{"formula": "tetragonal Cu2Nb", "sg": "I4/mmm", "xc": "PBEsol", "E_f [eV/atom]": 0.06}
{"formula": "monoclinic CuAg8", "sg": "C2/m", "xc": "r2SCAN", "E_f [eV/atom]": 0.04}
{"formula": "orthorhombic RhGeTe", "sg": "Pbca", "xc": "optB88-vdW", "remark": "doubtful: it includes the strain energy of another functional's geometry", "E_f [eV/atom]": -0.38}
{"formula": "AgCNS", "sg": "C2/c", "xc": "HSE06", "E_f [eV/atom]": 0.20, "expt.": "formation enthalpy 21 kcal/mol"}
{"formula": "CrMoAg6S8", "sg": "Amm2", "xc": "SevenNet-0 (machine-learned potential)", "E_f [eV/atom]": -0.25}
{"formula": "monoclinic PtSn2ZrSe8", "sg": "C2", "xc": "BEEF-vdW", "remark": "doubtful: it includes the strain energy of another functional's geometry", "E_f [eV/atom]": -0.53}
{"formula": "cubic Cs2SiH6", "sg": "Fm-3m", "xc": "N12", "remark": "doubtful: it includes the strain energy of another functional's geometry", "E_f [eV/atom]": -0.12}
{"formula": "χ-Co3W", "xc": "PBEsol", "E_f [eV/atom]": -0.14}